Calculated properties

* triclinic Sn2Mg4SiGeN8 (P1, No. 1): PET-OMat-S+D3(BJ) (machine-learned potential) incompressibility 140 GPa
* rhombohedral TiZrN2 (R-3m, No. 166), neutral zirconium vacancy (VZr), calculated in a cell of 28 atoms: DFT-PBEsol avg. 1NN radial relaxation around the defect (+ outward, − inward) 0.037 angstrom, displacement d_max of the most displaced host atom 0.128 angstrom